Simulation summary

## Y₂MgSi₂ [P4/mbm]
DFT-r2SCAN results
CIELAB lightness: 75
CIELAB a* (+ red, − green): -2
CIE 1976 b* coordinate: 0.00
chroma C*: 2

## cesium hydride (CsH) [Cmcm]
r2SCAN+rVV10 results
ΔEf: -0.28 eV atom⁻¹
observed: CsH (Fm-3m): formation enthalpy -13 kcal/mol

## MgZr₄Rh [P4/mmm]
DFT-r2SCAN results
EFG Vzz (Mg): -0.39 ×10²¹ V/m²
asymmetry parameter of the electric field gradient at Mg: 0.00
Mg NQCC (absolute value): 1.88 MHz
highest-frequency Mg NQR line: 0.564 MHz
EFG Vzz (Rh): -4.42 ×10²¹ V/m²
asymmetry parameter of the electric field gradient at Rh: 0.00

## MnPt₅Cu₂ [I4/mmm]
DFT-r2SCAN results
Cu NQCC (absolute value): 2.53 MHz
highest-frequency Cu NQR line: 1.26 MHz

## Ti₅VGa₆ [Immm]
DFT-r2SCAN results
mean net atomic charge of Ti from Bader analysis: 0.98 e
mean net atomic charge of V from Bader analysis: 0.53 e
mean net atomic charge of Ga from Bader analysis: -0.90 e

## ordered Hf₀.₈₇₅Ti₀.₁₂₅O₂ [P1]
r2SCAN shifted to the HSE06 gap results
E_onset (direct absorption, α = 1/μm): 4.86 eV
calculated energy difference ΔE (absorption onset minus band gap): 0.11 eV
E_onset (direct absorption, α = 10/μm): 5.07 eV
direct-transition absorption coefficient α(589 nm): 0.00 per μm
limiting efficiency of a 0.5-micrometre-thick solar cell based on the direct absorption spectrum: 0.0 %

## FeRu₄Ga₃ [P4/mmm]
DFT-r2SCAN results
Fe 3d PDOS at EF (states/eV/Fe atom): 0.38
Ru 4d PDOS at EF (states/eV/Ru atom): 1.38
Ga 4s PDOS at EF (states/eV/Ga atom): 0.009
Ga 4p PDOS at EF (states/eV/Ga atom): 0.13

## HoCu₂Si₂ [I4/mmm]
DFT-r2SCAN results
unscreened plasma energy of the conduction electrons: 5.06 eV
minimum principal-axis bare plasma energy ħω_p,min: 5.01 eV
lowest plasmon excitation energy: 17.00 eV
localized surface plasmon resonance quality factor −ε1/ε2 at 633 nm: 0.01
absorptance averaged over the solar spectrum in the opaque limit: 46 %
visible light transmittance of a 10 nm film: 29 %